DFT results

Q: What does LC-ωPBE give for a neutral Cl-site vacancy (next to 2 Mg and 1 V) in MgV2Cl6 (C2/m) (27-atom host supercell) (remark: not the ground state)?
A: The theoretical widest gap near the Fermi level is 7.056 eV, the theoretical gap between filled and empty levels is 7.056 eV, the net spin moment of the cell is 19 μB and the largest spin moment on one atom is 2.858 μB.

Task: estimate the DD-RSH-CAM result for a neutral K-on-In antisite defect (site 2 of 2) in CsKIn2I4 (P2/m) (32-atom host supercell).
Answer: theoretical widest gap near the Fermi level 3.842 eV and theoretical gap between filled and empty levels 3.842 eV

Q: What does HSEsol give for a neutral Pt-site vacancy (site 2 of 3) in a sheet of V2Pt3S3Se7 (30-atom host supercell)?
A: The theoretical widest gap near the Fermi level is 1.071 eV, the theoretical gap between filled and empty levels is 1.071 eV, the net spin moment of the cell is 4 μB and the largest spin moment on one atom is 1.218 μB.

Task: estimate the PBE0-1/3 result for O-site S (next to 2 Ni and 1 Te) in NiTeO4 (P2_1/c) (substituted fraction x = 1/24).
Answer: theoretical widest gap near the Fermi level 3.418 eV, theoretical gap between filled and empty levels 3.418 eV, net spin moment of the cell 0.000 μB and largest spin moment on one atom 1.796 μB

Task: estimate the r²SCAN result for Cl substituting for S (site 6 of 8) in CdZn7S8 (Pm) (1 in 16).
Answer: theoretical widest gap near the Fermi level 2.266 eV and theoretical gap between filled and empty levels 0.000 eV

Q: What does HSE06 give for P-site Ge in CsVP2S7 (C2) (substituted fraction x = 1/6)?
A: The theoretical widest gap near the Fermi level is 1.623 eV, the theoretical gap between filled and empty levels is 1.623 eV, the net spin moment of the cell is 5 μB and the largest spin moment on one atom is 1.838 μB.

Q: What does HSE06 give for a neutral N-on-P antisite defect in Ga3BN3P (P3m1) (32-atom host supercell)?
A: The theoretical widest gap near the Fermi level is 1.532 eV and the theoretical gap between filled and empty levels is 1.532 eV.

Q: What does r²SCAN give for a neutral S-site vacancy (4-fold site) in CaGaAlS4 (Cmcm) (56-atom host supercell)?
A: The theoretical widest gap near the Fermi level is 1.918 eV and the theoretical gap between filled and empty levels is 1.918 eV.

Task: estimate the PBE0 result for Ag13Al2Ga11O26 (P-1) (long dopant–dopant distance).
Answer: theoretical widest gap near the Fermi level 2.880 eV and theoretical gap between filled and empty levels 2.880 eV

Task: estimate the HSE06 result for CaCuF5 (C2/c) (remark: not the ground state).
Answer: theoretical widest gap near the Fermi level 4.689 eV, theoretical gap between filled and empty levels 2.563 eV and largest spin moment on one atom 1.344 μB

Task: estimate the DD-r2SCANH result for O-site F (next to 1 Fe) in K2NaFeO3 (Cmme) (substituted fraction x = 1/12).
Answer: theoretical widest gap near the Fermi level 3.671 eV, theoretical gap between filled and empty levels 3.671 eV, net spin moment of the cell 1 μB and largest spin moment on one atom 3.946 μB

Task: estimate the CAM-B3LYP result for a neutral Ba-on-Pb antisite defect in BaPbCl4 (P4/mmm) (24-atom host supercell).
Answer: theoretical widest gap near the Fermi level 7.495 eV and theoretical gap between filled and empty levels 7.495 eV

Task: estimate the HSE06 result for K5F4Cl (R-3m).
Answer: theoretical widest gap near the Fermi level 6.075 eV and theoretical gap between filled and empty levels 6.075 eV

Q: What does GW (G0W0 from r2SCAN) give for Cd-site Hg in Cu2CdSiS2Se2 (C2) (substituted fraction x = 1/4)?
A: The theoretical widest gap near the Fermi level is 1.204 eV and the theoretical gap between filled and empty levels is 1.204 eV.

Task: estimate the BLYP result for CuBC4N4 (P-43m).
Answer: theoretical widest gap near the Fermi level 3.283 eV and theoretical gap between filled and empty levels 3.283 eV

Task: estimate the evGW@r2SCAN result for YAgSnTe3 (P2_1/m).
Answer: theoretical widest gap near the Fermi level 1.452 eV and theoretical gap between filled and empty levels 1.452 eV

Q: What does HSE06 give for C-site B in LiCO2 (P2_1/c) (substituted fraction x = 1/8) (remark: doubtful)?
A: The theoretical widest gap near the Fermi level is 2.394 eV.

Q: What does AM05 give for Sc-site Zr in Mg2ScTaO6 (R3) (substituted fraction x = 1/4)?
A: The theoretical widest gap near the Fermi level is 4.270 eV and the theoretical gap between filled and empty levels is 0.000 eV.

Task: estimate the HSE06 result for Cs4RhO4 (I4/m) (remark: not the ground state).
Answer: theoretical widest gap near the Fermi level 2.367 eV, theoretical gap between filled and empty levels 2.367 eV and largest spin moment on one atom 1.550 μB

Task: estimate the DSH result for a neutral O vacancy (next to 3 Sn and 1 Zn) in SnZnO2 (Pm) (32-atom cell).
Answer: theoretical widest gap near the Fermi level 1.147 eV and theoretical gap between filled and empty levels 1.147 eV

Task: estimate the r²SCAN result for a neutral Cu-site vacancy in a sheet of CuF3 (32-atom host supercell).
Answer: theoretical widest gap near the Fermi level 1.080 eV

Q: What does DD-RSH-CAM give for a neutral O-site vacancy (site 3 of 3) in KH3Cu2P2O8F2 (C2/m) (36-atom host supercell) (remark: doubtful)?
A: The theoretical widest gap near the Fermi level is 6.924 eV.

Q: What does HSE06 give for MgCdZn2Te4 (R3m)?
A: The theoretical widest gap near the Fermi level is 1.825 eV and the theoretical gap between filled and empty levels is 1.825 eV.

Q: What does SCAN0 give for SnSb2Te4 (R-3m)?
A: The theoretical widest gap near the Fermi level is 1.038 eV and the theoretical gap between filled and empty levels is 1.038 eV.

Q: What does HSE06 give for Hg-site Cd in HgZn3S4 (P-43m) (substituted fraction x = 1/4)?
A: The theoretical widest gap near the Fermi level is 2.474 eV and the theoretical gap between filled and empty levels is 2.474 eV.

Q: What does HSE06 give for Mg2ZnO3 (Ama2)?
A: The theoretical widest gap near the Fermi level is 3.665 eV and the theoretical gap between filled and empty levels is 3.665 eV.

Q: What does evGW@r2SCAN give for a neutral H-site vacancy in NaLiSiH6 (P312) (72-atom host supercell) (remark: doubtful)?
A: The theoretical widest gap near the Fermi level is 2.741 eV.

Q: What does HSE06 give for a neutral P vacancy in ZnPVO5 (C2/c) (32-atom cell)?
A: The theoretical widest gap near the Fermi level is 1.324 eV, the theoretical gap between filled and empty levels is 1.161 eV, the net spin moment of the cell is 3 μB and the largest spin moment on one atom is 0.789 μB.

Task: estimate the GW (G0W0 from r2SCAN) result for a neutral F-site vacancy in AsOF (Pna2_1) (24-atom host supercell) (remark: doubtful).
Answer: theoretical widest gap near the Fermi level 3.714 eV

Q: What does HSE06 give for Se-site S (next to 1 Ga and 3 Zn) in AgZn2GaSe4 (Pm) (substituted fraction x = 1/16)?
A: The theoretical widest gap near the Fermi level is 0.532 eV and the theoretical gap between filled and empty levels is 0.532 eV.

Q: What does HSE06 give for Cr substituting for Zn in wurtzite ZnS (P63mc) (25% Cr)?
A: The theoretical widest gap near the Fermi level is 0.272 eV, the theoretical gap between filled and empty levels is 0.000 eV, the net spin moment of the cell is 4 μB and the largest spin moment on one atom is 3.714 μB.
In the lab, undoped ZnS (2H, P63mc) shows a band gap of 3.91 eV (2 K, gap at Gamma).

Q: What does LDA give for YInAl4N6 (Cm)?
A: The theoretical widest gap near the Fermi level is 2.345 eV and the theoretical gap between filled and empty levels is 2.345 eV.